{"compound": "monoclinic HfO2", "system": "lutetium–niobium defect pair (Lu_Hf–Nb_Hf), charge -1, spin 1/2, about C1 symmetry, nucleus: Lu with 7 O at 2.15 to 2.34 Å, part of the defect, 3.29 Å from the atom with the most spin", "method": "PBEsol on HSE06 geometries", "net spin on the atom (in its Voronoi cell) [electrons]": 0.001}
{"compound": "monoclinic ZrO2", "space_group": "P21/c", "system": "Al on Zr's site next to a vacancy of O, charge 0, spin 1/2, on the O site with 3 Zr at a mean 2.09 Å, about C1 symmetry, nucleus: Zr with 7 O at 2.07 to 2.29 Å, 3.4 Å from the atom with the most spin", "method": "DD-PBE0 on HSE06 geometries", "net spin on the atom (in its Voronoi cell) [electrons]": 0.008}
{"compound": "HfZrO4", "space_group": "Pc", "system": "carbon–tungsten defect pair (C_O–W_Hf), polar orthorhombic phase, Hf and Zr in alternate (001) planes, charge +1, spin 1/2, on the O site with 2 Hf and 1 Zr at a mean 2.11 Å, about C1 symmetry, nucleus: Zr with 6 O at 2.03 to 2.26 Å and 1 C at 2.36 Å, 2.36 Å from the atom with the most spin", "method": "DD-PBE0 on HSE06 geometries", "remark": "this charge is never the stable one", "net spin on the atom (in its Voronoi cell) [electrons]": -0.002}
{"compound": "3C-SiC", "space_group": "F-43m", "system": "phosphorus–vacancy defect pair (P_Si–V_C), 3C polytype, charge 0, spin 1/2, about Cs symmetry, nucleus: P with 3 C at 1.86 Å, part of the defect, 3.19 Å from the atom with the most spin", "method": "HSE06", "net spin on the atom (in its Voronoi cell) [electrons]": 0.017, "net p spin on the atom (in its PAW sphere) [electrons]": 0.001, "net d spin on the atom (in its PAW sphere) [electrons]": 0.003}
{"compound": "diamond cubic Si", "system": "gold–gallium defect pair (Au_Si–Ga_Si), charge -1, spin 1/2, about Cs symmetry, nucleus: Si with 3 Si at 2.32 to 2.37 Å and 1 Au at 2.39 Å, with the most spin, mean of 2 alike", "method": "HSE06", "net spin on the atom (in its Voronoi cell) [electrons]": 0.192, "net s spin on the atom (in its PAW sphere) [electrons]": 0.013, "net p spin on the atom (in its PAW sphere) [electrons]": 0.071, "net d spin on the atom (in its PAW sphere) [electrons]": 0.001}
{"compound": "wurtzite AlN", "space_group": "P6_3mc", "system": "manganese-for-aluminum substitution, charge +1, spin 3/2, about Cs symmetry, nucleus: Mn with 4 N at 1.87 to 1.90 Å, part of the defect and with the most spin", "method": "r2SCAN on HSE06 geometries", "net spin on the atom (in its Voronoi cell) [electrons]": 2.844}
{"compound": "hexagonal GaN", "system": "interstitial tungsten atom, charge +1, spin 1/2, about Cs symmetry, nucleus: W with 3 N at 1.81 to 2.16 Å and 4 Ga at 2.34 to 2.71 Å, part of the defect and with the most spin", "method": "r2SCAN on HSE06 geometries", "net spin on the atom (in its Voronoi cell) [electrons]": 0.591}
{"compound": "hexagonal La2O3", "space_group": "P-3m1", "system": "Sb on La's site, charge +1, spin 1/2, about C3v symmetry, nucleus: La with 7 O at 2.40 to 2.75 Å, 5.65 Å from the atom with the most spin, mean of 3 alike", "method": "HSE06", "remark": "this charge is never the stable one", "net spin on the atom (in its Voronoi cell) [electrons]": 0.001}
{"compound": "zinc-blende GaP", "system": "hafnium-for-gallium substitution, charge -1, spin 1, about C3v symmetry, nucleus: P with 3 Ga at 2.34 Å and 1 Hf at 2.48 Å, 2.48 Å from the atom with the most spin, mean of 3 alike", "method": "PBEsol on HSE06 geometries", "net spin on the atom (in its Voronoi cell) [electrons]": 0.073}
{"compound": "cubic Y2O3", "space_group": "Ia-3", "system": "germanium–hafnium defect pair (Ge_Y–Hf_Y), charge -1, spin 1/2, on the Y site with 6 O at a mean 2.28 Å and the Y site with 6 O at a mean 2.28 Å, about C1 symmetry, nucleus: Hf with 6 O at 1.97 to 2.22 Å, part of the defect, 3.86 Å from the atom with the most spin", "method": "PBEsol on HSE06 geometries", "net spin on the atom (in its Voronoi cell) [electrons]": -0.001}
{"compound": "rutile SnO2", "space_group": "P4_2/mnm", "system": "tungsten-for-tin substitution, charge +1, spin 1/2, about D2h symmetry, nucleus: W with 6 O at 1.95 to 1.99 Å, part of the defect and with the most spin", "method": "HSE06", "remark": "sensitive to the k-mesh", "net spin on the atom (in its Voronoi cell) [electrons]": 0.757, "net s spin on the atom (in its PAW sphere) [electrons]": 0.064, "net p spin on the atom (in its PAW sphere) [electrons]": 0.002, "net d spin on the atom (in its PAW sphere) [electrons]": 0.740, "net f spin on the atom (in its PAW sphere) [electrons]": 0.001}
{"compound": "α-Al2O3", "space_group": "R-3c", "system": "yttrium–zinc defect pair (Y_Al–Zn_Al), charge +2, spin 3/2, about C1 symmetry, nucleus: Y with 8 O at 2.07 to 3.02 Å, part of the defect, 3.04 Å from the atom with the most spin", "method": "r2SCAN on HSE06 geometries", "remark": "the ground state is unsure", "net spin on the atom (in its Voronoi cell) [electrons]": 0.014}